DFT results

Task: estimate the v2-sregTM result for W2MoSiC4 (P3m1).
Answer: density of states N(E) averaged over approximately EF ± 0.4 eV 0.503 states/eV per atom

Q: What does r2SCAN+D4 give for a neutral P monovacancy in glaserite-type LuO8P2Rb3 (simulation box of 42 atoms)?
A: The total spin magnetic moment of the cell is 1 μB and the maximum site-projected spin moment is 0.464 μB.

Q: What does r2SCAN+rVV10 give for a neutral Sb vacancy (site 2 of 3) in Ga7As2Sb5 (I-4m2) (28-atom cell)?
A: The calculated gap between the highest occupied and lowest unoccupied levels is 0.000 eV.

Q: What does PBEsol give for the (010) facet of ClO3SeTm (#62) (thickness t = 10.3 Å)?
A: The ⟨dNN⟩ is 1.949 Å, the film thickness measured between the outermost atomic centers is 9.412 Å and the minimum interatomic distance is 1.683 Å.